Ag at the (10-13)[1-210] symmetric tilt grain boundary in hcp Ru, solute coverage 1.5 atoms/nm²
functional: RPBE
remark: the same calculation in r2SCAN missed its lab check
lowest segregation energy E_seg,min with respect to the most stable solute site in bulk Ru (negative if bound): -0.71 eV